First-principles data

## ferroelectric LiNbO3 (space group R3c), Ir on Nb's site
DFT-HSE06 results
zero-phonon line for hole capture in charge state -1: 2.64 eV
relaxation energy for hole capture in charge state -1: 0.87 eV
average phonon energy ⟨ħω⟩ for hole trapping at a defect of charge -1: 86 meV
S (Huang–Rhys, lower bound) for h⁺ capture at q = -1: 10.1
classical hole capture barrier from the configuration coordinate diagram (initial charge -1): 0.90 eV
photoluminescence peak energy for radiative recombination of a valence-band hole with the defect in charge state -1: 1.77 eV

## monoclinic BiSbTe3 (space group #10), interstitial arsenic, alloy with an ordered atomic arrangement
r2SCAN+rVV10 with HSE06 band edges results
remark: an unsure finite-size correction; a lower state may be missing; this method missed its lab check on levels
zero-phonon energy for electron capture at a centre of charge 0: 0.35 eV
reorganization energy for electron capture by the q = 0 defect: 0.38 eV
classical electron capture barrier for charge state 0: 0.00 eV

## hexagonal GeO2, scandium at the germanium position
r2SCAN with HSE06 band edges + a polaron self-interaction correction results
remark: this method missed its lab check on levels
zero-phonon energy for electron capture at a centre of charge 0: 3.22 eV
reorganization energy for electron capture by the q = 0 defect: 1.52 eV
mean phonon energy ħω for electron capture at q = 0: 51 meV
lower bound on the electron–phonon coupling strength (Huang–Rhys S) for electron capture at defect charge 0: 29.7
classical electron capture barrier for charge state 0: 0.48 eV
free-to-bound emission linewidth at 300 K (electron capture in charge state 0): 0.75 eV

## cubic Dy2O3, interstitial nickel
DD-RSH-CAM results
remark: a lower state may be missing; this method missed its lab check on levels
zero-phonon line for hole capture in charge state +1: 4.79 eV
relaxation energy for hole capture in charge state +1: 1.96 eV
photoluminescence peak energy for radiative recombination of a valence-band hole with the defect in charge state +1: 2.84 eV
emission FWHM at 300 K for hole capture in charge state +1: 0.83 eV

## tetragonal ordered AlSb0.5As0.5 (space group #115), interstitial ruthenium, alloy with an ordered atomic arrangement
DD-RSH-CAM results
remark: a lower state may be missing; this method missed its lab check on levels
zero-phonon energy for electron capture at a centre of charge +1: 0.76 eV
reorganization energy for electron capture by the q = +1 defect: 0.17 eV
mean phonon energy ħω for electron capture at q = +1: 26 meV
lower bound on the electron–phonon coupling strength (Huang–Rhys S) for electron capture at defect charge +1: 6.6
classical electron capture barrier for charge state +1: 0.50 eV
photoluminescence peak energy for radiative recombination of a conduction-band electron with the defect in charge state +1: 0.59 eV

## zinc-blende Ge0.5Si0.5 (space group #216), potassium at the germanium position
DFT-HSE06 results
remark: not converged with the cell's size
zero-phonon line for hole capture in charge state -1: 0.70 eV
relaxation energy for hole capture in charge state -1: 0.12 eV
average phonon energy ⟨ħω⟩ for hole trapping at a defect of charge -1: 33 meV
S (Huang–Rhys, lower bound) for h⁺ capture at q = -1: 3.6
classical hole capture barrier from the configuration coordinate diagram (initial charge -1): 0.73 eV
photoluminescence peak energy for radiative recombination of a valence-band hole with the defect in charge state -1: 0.58 eV

## cubic ordered In0.75Al0.25As (space group #215), gold at the aluminum position, alloy with an ordered atomic arrangement
DD-RSH-CAM results
remark: may be too deep; a lower state may be missing
zero-phonon energy for electron capture at a centre of charge 0: 0.67 eV

## ordered inverse spinel Zn2SnO4 (space group #91), interstitial molybdenum
DD-RSH-CAM results
remark: a lower state may be missing; the guest may have taken a host atom's site; this method missed its lab check on levels
zero-phonon line for hole capture in charge state +3: 2.65 eV
relaxation energy for hole capture in charge state +3: 1.14 eV
average phonon energy ⟨ħω⟩ for hole trapping at a defect of charge +3: 70 meV
S (Huang–Rhys, lower bound) for h⁺ capture at q = +3: 16.3
classical hole capture barrier from the configuration coordinate diagram (initial charge +3): 0.50 eV
photoluminescence peak energy for radiative recombination of a valence-band hole with the defect in charge state +3: 1.51 eV

## rhombohedral BaTiO3 (space group R3m), Pt on Ti's site
DFT-HSE06 results
remark: a charge may not be stable
zero-phonon line for hole capture in charge state -1: 2.90 eV
relaxation energy for hole capture in charge state -1: 1.36 eV
average phonon energy ⟨ħω⟩ for hole trapping at a defect of charge -1: 72 meV
S (Huang–Rhys, lower bound) for h⁺ capture at q = -1: 18.9
classical hole capture barrier from the configuration coordinate diagram (initial charge -1): 0.44 eV
photoluminescence peak energy for radiative recombination of a valence-band hole with the defect in charge state -1: 1.54 eV

## wurtzite InN (space group #186), cadmium at the indium position
DFT-HSE06 results
remark: an unsure finite-size correction; not converged with the cell's size; this method missed its lab check on levels
zero-phonon energy for electron capture at a centre of charge 0: 0.29 eV
reorganization energy for electron capture by the q = 0 defect: 0.23 eV
mean phonon energy ħω for electron capture at q = 0: 46 meV
lower bound on the electron–phonon coupling strength (Huang–Rhys S) for electron capture at defect charge 0: 5.0
classical electron capture barrier for charge state 0: 0.00 eV

## rutile SnO2, potassium at the tin position
DD-RSH-CAM results
zero-phonon energy for electron capture at a centre of charge +1: 2.19 eV
reorganization energy for electron capture by the q = +1 defect: 1.29 eV
mean phonon energy ħω for electron capture at q = +1: 49 meV
lower bound on the electron–phonon coupling strength (Huang–Rhys S) for electron capture at defect charge +1: 26.5
classical electron capture barrier for charge state +1: 0.16 eV
photoluminescence peak energy for radiative recombination of a conduction-band electron with the defect in charge state +1: 0.90 eV

## 3R-MoS2, barium at the molybdenum position
DD-RSH-CAM results
zero-phonon line for hole capture in charge state -2: 0.92 eV
relaxation energy for hole capture in charge state -2: 0.05 eV
photoluminescence peak energy for radiative recombination of a valence-band hole with the defect in charge state -2: 0.87 eV
emission FWHM at 300 K for hole capture in charge state -2: 0.12 eV

## zinc-blende BP, bromine at the phosphorus position
r2SCAN with HSE06 band edges results
zero-phonon energy for electron capture at a centre of charge +2: 1.09 eV

## zinc-blende InP, copper at the indium position
DFT-HSE06 results
remark: this method missed its lab check on levels
zero-phonon energy for electron capture at a centre of charge -1: 0.74 eV
reorganization energy for electron capture by the q = -1 defect: 0.14 eV
mean phonon energy ħω for electron capture at q = -1: 25 meV
lower bound on the electron–phonon coupling strength (Huang–Rhys S) for electron capture at defect charge -1: 5.8
classical electron capture barrier for charge state -1: 0.61 eV
photoluminescence peak energy for radiative recombination of a conduction-band electron with the defect in charge state -1: 0.60 eV

## cubic Sc2O3, interstitial tantalum
DD-RSH-CAM results
remark: a lower state may be missing; an unsure finite-size correction; this method missed its lab check on levels
zero-phonon energy for electron capture at a centre of charge +5: 3.71 eV
reorganization energy for electron capture by the q = +5 defect: 1.22 eV
mean phonon energy ħω for electron capture at q = +5: 69 meV
lower bound on the electron–phonon coupling strength (Huang–Rhys S) for electron capture at defect charge +5: 17.8
classical electron capture barrier for charge state +5: 1.28 eV
photoluminescence peak energy for radiative recombination of a conduction-band electron with the defect in charge state +5: 2.49 eV

## tetragonal ZrSiO4 (space group #141), molybdenum at the silicon position
DFT-HSE06 results
zero-phonon energy for electron capture at a centre of charge +2: 3.59 eV
reorganization energy for electron capture by the q = +2 defect: 1.19 eV
mean phonon energy ħω for electron capture at q = +2: 99 meV
lower bound on the electron–phonon coupling strength (Huang–Rhys S) for electron capture at defect charge +2: 12.0
classical electron capture barrier for charge state +2: 1.21 eV
photoluminescence peak energy for radiative recombination of a conduction-band electron with the defect in charge state +2: 2.40 eV

## ordered Hf0.5Zr0.5O2 (space group #4), interstitial cobalt, alloy with an ordered atomic arrangement
DFT-HSE06 results
remark: a lower state may be missing; this method missed its lab check on levels
zero-phonon energy for electron capture at a centre of charge +2: 2.90 eV
reorganization energy for electron capture by the q = +2 defect: 0.95 eV
mean phonon energy ħω for electron capture at q = +2: 63 meV
lower bound on the electron–phonon coupling strength (Huang–Rhys S) for electron capture at defect charge +2: 14.9
classical electron capture barrier for charge state +2: 1.00 eV
photoluminescence peak energy for radiative recombination of a conduction-band electron with the defect in charge state +2: 1.95 eV

## Pb2ZrTiO6 (space group R3m), Co on Ti's site
DFT-HSE06 results
remark: this method missed its lab check on levels
zero-phonon energy for electron capture at a centre of charge -1: 2.54 eV
reorganization energy for electron capture by the q = -1 defect: 1.07 eV
mean phonon energy ħω for electron capture at q = -1: 71 meV
classical electron capture barrier for charge state -1: 0.50 eV
photoluminescence peak energy for radiative recombination of a conduction-band electron with the defect in charge state -1: 1.47 eV
free-to-bound emission linewidth at 300 K (electron capture in charge state -1): 0.69 eV

## rutile TiO2, chromium at the titanium position
DD-RSH-CAM results
remark: this method missed its lab check on levels
zero-phonon line for hole capture in charge state -2: 3.36 eV
relaxation energy for hole capture in charge state -2: 0.97 eV
average phonon energy ⟨ħω⟩ for hole trapping at a defect of charge -2: 82 meV
S (Huang–Rhys, lower bound) for h⁺ capture at q = -2: 11.8
classical hole capture barrier from the configuration coordinate diagram (initial charge -2): 1.48 eV
photoluminescence peak energy for radiative recombination of a valence-band hole with the defect in charge state -2: 2.40 eV

## MgZnO2 (space group Pmc21), Ce on Zn's site, an ordered alloy
r2SCAN with HSE06 band edges results
remark: an unsure finite-size correction; not checked against measurements
zero-phonon line for hole capture in charge state +1: 2.09 eV
relaxation energy for hole capture in charge state +1: 0.81 eV
average phonon energy ⟨ħω⟩ for hole trapping at a defect of charge +1: 66 meV
S (Huang–Rhys, lower bound) for h⁺ capture at q = +1: 12.3
classical hole capture barrier from the configuration coordinate diagram (initial charge +1): 0.51 eV
emission FWHM at 300 K for hole capture in charge state +1: 0.59 eV

## B-Nb2O5, potassium at the niobium position
DD-RSH-CAM results
zero-phonon line for hole capture in charge state -2: 2.60 eV
relaxation energy for hole capture in charge state -2: 1.49 eV
average phonon energy ⟨ħω⟩ for hole trapping at a defect of charge -2: 80 meV
S (Huang–Rhys, lower bound) for h⁺ capture at q = -2: 18.5
classical hole capture barrier from the configuration coordinate diagram (initial charge -2): 0.21 eV
photoluminescence peak energy for radiative recombination of a valence-band hole with the defect in charge state -2: 1.11 eV

## zinc-blende ZnS, bismuth at the zinc position
DD-RSH-CAM results
zero-phonon line for hole capture in charge state 0: 2.86 eV
relaxation energy for hole capture in charge state 0: 0.64 eV
average phonon energy ⟨ħω⟩ for hole trapping at a defect of charge 0: 25 meV
classical hole capture barrier from the configuration coordinate diagram (initial charge 0): 1.92 eV
photoluminescence peak energy for radiative recombination of a valence-band hole with the defect in charge state 0: 2.22 eV
emission FWHM at 300 K for hole capture in charge state 0: 0.44 eV

## rhombohedral Bi2Te3, titanium at the bismuth position
DFT-HSE06 results
remark: this method missed its lab check on levels
zero-phonon energy for electron capture at a centre of charge +1: 0.67 eV

## YAG (Y3Al5O12), bismuth at the yttrium position
DD-RSH-CAM results
remark: a charge may not be stable
zero-phonon energy for electron capture at a centre of charge +1: 5.60 eV
reorganization energy for electron capture by the q = +1 defect: 1.09 eV
mean phonon energy ħω for electron capture at q = +1: 77 meV
lower bound on the electron–phonon coupling strength (Huang–Rhys S) for electron capture at defect charge +1: 14.1
classical electron capture barrier for charge state +1: 4.69 eV
photoluminescence peak energy for radiative recombination of a conduction-band electron with the defect in charge state +1: 4.51 eV